Calculated properties

PBE+D3(BJ) gives a sheet of nickel(II) telluride in R-3m (1 layer) a DOS within ~0.2 eV of EF of 0.817 states/eV per atom. r²SCAN gives a GeSiW(110) slab in I4mm (9.2 Å film) a DOS within ~0.2 eV of EF of 0.513 states/eV per atom. r²SCAN predicts that the (010) surface of SnIn in C2/m (11.8 Å film) (remark: doubtful) has a DOS within ~0.2 eV of EF of 0.435 states/eV per atom. r²SCAN predicts that a (0001) film of HfSn2 (about 13 Å thick, with Sb for the outermost Sn) has a DOS within ~0.2 eV of EF of 0.633 states/eV per atom. GGA-PBEsol gives an Ag2Cd(001) slab in Immm (4.5 Å film) a DOS within ~0.2 eV of EF of 0.329 states/eV per atom. rev-vdW-DF2 gives CoOS in P3m1 a DOS within ~0.2 eV of EF of 0.994 states/eV per atom and a mean magnitude of the group velocity on the Fermi surface of 1.949 10⁵ m/s. optB86b-vdW predicts that a sheet of alpha-titanium trichloride (2 layers) has a DOS within ~0.2 eV of EF of 0.681 states/eV per atom, a spin polarization near the Fermi level of 99.92 % and a highest spin moment of any atom of 0.834 Bohr magnetons. GGA-PBEsol predicts that CK4SeZn in R3m (remark: doubtful) has a DOS within ~0.2 eV of EF of 0.091 states/eV per atom. GGA-PBE predicts that a Mo3NbW2(010) slab in Amm2 (6.8 Å film) has a DOS within ~0.2 eV of EF of 0.932 states/eV per atom. WC predicts that Cu3Ni in Pm-3m has a DOS within ~0.2 eV of EF of 0.531 states/eV per atom. LDA predicts that the (110) surface of WNi in P4/mmm (5.6 Å film) has a DOS within ~0.2 eV of EF of 1.212 states/eV per atom. LDA predicts that a FeNiPt2(110) slab in P4/mmm (3.8 Å film) has a DOS within ~0.2 eV of EF of 1.499 states/eV per atom, a spin polarization near the Fermi level of -64.09 % and a highest spin moment of any atom of 3.196 Bohr magnetons.